Calculated properties

At the HSE06 hybrid DFT level, Oᵢ⁰ in Ni₂B [Pnma] (24-atom supercell, Ni-rich conditions) (remark: doubtful: it includes the strain energy of another functional's geometry) shows an E_f of 0.62 eV.
According to DFT (PBEsol), V_Zr⁰ in Zr₄As₃ [I4̄3d] (28-atom supercell, Zr-rich conditions) has an E_f of 1.80 eV.